Compound  System  Method  Remark  Principal value of A(⁶⁹Ga) closest to zero [MHz]  Intermediate-magnitude principal value of the ⁶⁹Ga hyperfine tensor [MHz]  Gallium-69 hyperfine parameter along the principal axis of strongest coupling [MHz]
monoclinic gallium oxide  substitutional F impurity at the O site paired with a substitutional Be impurity at the Ga site, charge +1, spin 1/2, on the Ga site with 4 O at a mean 1.84 Å and the O site with 3 Ga at a mean 1.91 Å, about C1 symmetry, nucleus: Ga with 4 O at 1.82 to 1.87 Å, 3.38 Å from the atom with the most spin  HSE06  the isotropic part lacks core polarization  -23.5  -24.4  -25.2